Computed values

When the band of the bend of OH bonded to Si (mixed with the Si-O stretch of OH bonded to Si; the lower in wavenumber of 2 such; 3 modes per cell) at the reacting site after the step O-H* + Hf(OMe)4 → O-Hf(OMe)3* + MeOH on α-cristobalite SiO₂(101) surface with 4.9 single silanol groups per nm² (1.6 nm² cell) is calculated with r²SCAN+rVV10 (remark: such values missed their lab check in r2SCAN+rVV10; the product may have lower forms), the mean harmonic wavenumber weighted by IR intensity is 900 1/cm.
We ran DFT (r2SCAN) on H in an interstitial position next to a Ga-on-Sb antisite in zinc-blende GaSb (charge -1, Cs but nearly C3v symmetry, local vibrational mode: the highest of 5, an asymmetric Ga-H-Ga stretch) (remark: rough, as the stretch pulls hard on its neighbours) and found that its ω_harm is 1981 1/cm, its harmonic vibrational frequency (64-site supercell, single k-point) is 1943 1/cm and its harmonic wavenumber with deuterium substituted for the hydrogen atom of the defect is 1405 1/cm.
When the band of the Hf-O stretch of OH bonded to two Hf (one mode per cell) at the reacting site after the step O-H* + HfCl4 → O-HfCl3* + HCl on amorphous HfO₂ slab bearing 6.7 OH per square nanometer of surface (1.2 nm² cell) is calculated with DFT (PBEsol) (remark: such values missed their lab check in r2SCAN+rVV10; one small patch, and a learned potential made the glass; the product may have lower forms; less sure, as it couples to atoms that were held), the harmonic vibrational wavenumber ν̃ is 534 1/cm.
When H in an interstitial position next to a N atom occupying a P lattice site in zinc-blende InP [F-43m, no. 216] (charge 0, C3v symmetry, local vibrational mode: the 3rd highest of 4, 2-fold degenerate) is calculated with RPBE at r²SCAN's lattice, the harmonic vibrational frequency (64-site supercell, single k-point) is 429 1/cm.
When the band of the skeletal bend at N bonded to two C and two Ga (mixed with the skeletal bend at Ga bonded to four N; rock of CH3 bonded to N; the higher in wavenumber of 2 such; one mode per cell) at the reacting site after the step Hf(NMe2)4 → Hf(NMe2)3* + NMe2* on bare GaN(10-10) (1.0 nm² cell) is calculated with DFT (PBEsol) (remark: the product may have lower forms), the harmonic vibrational wavenumber ν̃ is 490 1/cm.
We ran DFT (PBEsol) on the band of the up-and-down vibration of H bonded to three Ru (one mode per cell) at the reacting site after the step NH2* → NH* + H* (earlier: NH2 is adsorbed alone) on bare Ru(0001) (1.0 nm² cell) (remark: such values missed their lab check in r2SCAN+rVV10; the product may have lower forms) and found that its harmonic vibrational wavenumber ν̃ is 1201 1/cm.
We ran rev-vdW-DF2 on the band of the skeletal bend at CH bonded to two C and two Mo (mixed with the skeletal bend at C bonded to two C, Mo and N; the higher in wavenumber of 2 such; one mode per cell) at the reacting site after the step aniline → NHPh* + H* (aniline dissociates at a bond to H) on bare Mo(110) (1.1 nm² cell) (remark: such values missed their lab check in r2SCAN+rVV10; the product may have lower forms) and found that its harmonic vibrational wavenumber ν̃ is 538 1/cm.
When the band of the bend of OH bonded to two Al and Hf (mixed with the bend of OH bonded to two Al; the higher in wavenumber of 2 such; one mode per cell) at the reacting site before the step O-H* + (O)2HfCl2* → (O)3HfCl* + HCl (earlier: HfCl4 binds at O-H and loses Cl as HCl, then the grafted group loses Cl as HCl to another O-H) on hydroxylated α-Al₂O₃(0001) with a bridging OH density of 15.3 nm⁻² (1.4 nm² cell) is calculated with DFT (PBEsol) (remark: such values missed their lab check in r2SCAN+rVV10), the harmonic vibrational wavenumber ν̃ is 822 1/cm.
When a N interstitial next to a Ge atom occupying an Al lattice site in wurtzite AlN (charge -2, Cs symmetry, local vibrational mode: the highest of 2, mostly of atoms other than the defect's N) is calculated with DFT (r2SCAN), the ω_harm is 1046 1/cm, the ν̃_harm (¹⁴N → ¹⁵N at the defect's N) is 1043 1/cm and the vibrational frequency in the harmonic approximation with an N at 2.38 Å from the defect's N labeled as ¹⁵N rather than ¹⁴N is 1021 1/cm.
We ran DFT (r2SCAN) on a Si atom occupying a Zr lattice site next to a C atom occupying an O lattice site in monoclinic ZrO₂ (charge -2, at a 4-fold site of O, C1 symmetry, local vibrational mode: the highest of 2, shared by the defect's Si and C) (remark: its lab check passed, but had no case like this; the structure may be metastable in r2SCAN) and found that its ω_harm is 869 1/cm, its harmonic frequency with the defect's ²⁸Si replaced by ³⁰Si is 862 1/cm, its harmonic LVM frequency (defect carbon as ¹³C instead of ¹²C) is 862 1/cm and its ¹⁸O-labelled mode wavenumber in the harmonic approximation (label replacing one ¹⁶O at 1.66 Å from the Si of the defect) is 866 1/cm.
We ran DFT (PBEsol) on a Nb atom occupying a W lattice site next to a N atom occupying a S lattice site in 2H-WS₂ (2H polytype, at the measured lattice, charge 0, Cs symmetry, local vibrational mode: the highest of 5) and found that its ω_harm is 622 1/cm.
When a Re atom occupying a Mo lattice site next to a C atom occupying a S lattice site in 2H-MoS₂ [P6₃/mmc, no. 194] (2H polytype, at the measured lattice, charge 0, Cs symmetry, local vibrational mode: the 3rd highest of 3) is calculated with DFT (r2SCAN), the ω_harm is 588 1/cm and the harmonic LVM frequency (defect carbon as ¹³C instead of ¹²C) is 567 1/cm.
When a Sr atom occupying a Hf lattice site next to a C atom occupying an O lattice site in ordered Hf₀.₅Zr₀.₅O₂ [Pc, no. 7] (polar orthorhombic phase, Hf and Zr in alternate (001) planes, charge -2, at a 4-fold site of O, C1 symmetry, local vibrational mode: the only one, an asymmetric Zr-C-Hf stretch) is calculated with PBEsol at r²SCAN's lattice (remark: its lab check passed, but had no case like this), the ω_harm is 855 1/cm.
When the band of the rock of NH2 bonded to Si (mixed with the twist of NH2 bonded to Hf and Si; the higher in wavenumber of 2 such; one mode per cell) at the reacting site after the step N-H* + N-Hf(NH2)3* → (N)2Hf(NH2)2* + NH3 (earlier: HfCl4 binds at N-H and loses Cl as HCl, then NH3 replaces the grafted group's Cl with NH2, releasing HCl (three times)) on (0001) surface of β-Si₃N₄ bearing 6.0 NH₂ and 6.0 NH per square nanometer (1.5 nm² cell) is calculated with r²SCAN+rVV10 (remark: such values missed their lab check in r2SCAN+rVV10; the product may have lower forms), the harmonic vibrational wavenumber ν̃ is 952 1/cm.
When a Ge atom occupying a La lattice site next to an Al atom occupying a La lattice site in hexagonal La₂O₃ [P-3m1, no. 164] (charge -3, at a 4-fold site of O, C1 symmetry, local vibrational mode: the 4th highest of 4) is calculated with DFT (r2SCAN) (remark: its lab check passed, but had no case like this), the ω_harm is 622 1/cm.
We ran rev-vdW-DF2 on the band of the Si-Si stretch of SiH2 bonded to Cl and Si (mixed with the motion of the slab's own bonds; one mode per cell) at the reacting site after the step SiH2Cl2(g) → SiH2Cl* + Cl* (at two neighbouring top atoms (bare Si and bare Si)) on otherwise H-passivated (111) surface of Si (1.2 nm² cell) (remark: the product may have lower forms; less sure, as it couples to atoms that were held) and found that its harmonic vibrational wavenumber ν̃ is 431 1/cm.